First-principles data

[r²SCAN + spin-orbit coupling] C24H18Cl2N2PdS2 in #2: VB spin splitting = 0.00 meV, valence-band spin-splitting constant = 0.00 eV Å, conduction-band spin splitting Δ_c = 0.00 meV, linear spin-splitting coefficient of the conduction band = 0.00 eV Å
[r2SCAN] Fe3RhIr6 in #11: g(E_F) = 0.73 per eV per atom
[r²SCAN+rVV10] Cs2Au2P2S6 in #12: Cs-site V_zz = 4.81 ×10²¹ V/m², quadrupole asymmetry parameter for cesium = 0.72, Cs quadrupolar coupling constant C_Q (absolute value) = 0.399 MHz, highest nuclear quadrupole resonance frequency of cesium = 0.081 MHz, P-site V_zz = -2.15 ×10²¹ V/m², quadrupole asymmetry parameter for phosphorus = 0.42
[r2SCAN] Ti5Mn24 in #217: shortest Mn–Mn bond length = 2.38 Å, minimum Ti–Mn interatomic distance = 2.72 Å
[r2SCAN] Zn5Ga6 in #12: ε_1 at 633 nm = -29, absorptive part ε_2 of the complex permittivity for 633 nm light = 47
[r2SCAN] Tl2AgPdF6 in #87: mean atoms-in-molecules (AIM) basin volume for Tl = 27.4 Å³, mean atoms-in-molecules (AIM) basin volume for Ag = 15.7 Å³, mean atoms-in-molecules (AIM) basin volume for Pd = 12.5 Å³, mean atoms-in-molecules (AIM) basin volume for F = 13.3 Å³
[r²SCAN+U] CaNi2O4 in #12: N_v at 300 K = 6.6e+19 cm^-3, energy offset ΔE to the next same-spin valence band = 0.23 eV, separation of the valence-band edges of the two spin channels = 0.88 eV
[r2SCAN] CaCuO2 in #62: Weiss constant θ = -301 K
[r2SCAN] CePdSbH in P3m1: ΔH_f = -0.93 eV per atom
[r2SCAN] LaY3Rh4 in #166: Im ε_inter at ħω = 0.5 eV = 79, Im ε_inter at ħω = 0.75 eV = 44, Im ε_inter at ħω = 1 eV = 30, Im ε_inter at ħω = 1.25 eV = 22, Im ε_inter at ħω = 1.5 eV = 17, Im ε_inter at ħω = 2 eV = 11
[r²SCAN+rVV10] Sc4SnSbTe2 in P2/m (remark: metallic, and in good metals electrons carry most of the heat): B/G ratio = 1.65, speed of sound (longitudinal) = 4.70 km s⁻¹, transverse speed of sound = 2.72 km s⁻¹, mean sound speed = 3.02 km s⁻¹, Debye characteristic temperature = 306 K, minimum phonon thermal conductivity = 0.65 W/mK
[r2SCAN] La2Ir3AgAs4 in P-4m2: minimum Ir–As interatomic distance = 2.46 Å, minimum Ag–As interatomic distance = 2.62 Å, minimum La–As interatomic distance = 3.28 Å
[r2SCAN] IrAg2Ga8 in #12: DOS at E_F with SOC = 0.24 per eV per atom
[r2SCAN] ZnInGa in P4/nmm (remark: metallic, and in good metals electrons carry most of the heat): B/G ratio = 4.45, speed of sound (longitudinal) = 3.20 km s⁻¹, transverse speed of sound = 1.33 km s⁻¹, mean sound speed = 1.50 km s⁻¹, Debye characteristic temperature = 166 K, minimum phonon thermal conductivity = 0.45 W/mK
[r²SCAN+rVV10] Rb2Tl2HgBr6 in #12: mean atoms-in-molecules (AIM) basin volume for Rb = 28.6 Å³, mean atoms-in-molecules (AIM) basin volume for Tl = 33.5 Å³, mean atoms-in-molecules (AIM) basin volume for Hg = 21.6 Å³, mean atoms-in-molecules (AIM) basin volume for Br = 39.8 Å³
[r2SCAN] Rh2AuAl in #123: Im ε_inter at ħω = 3 eV = 12, Im ε_inter at ħω = 5 eV = 5.1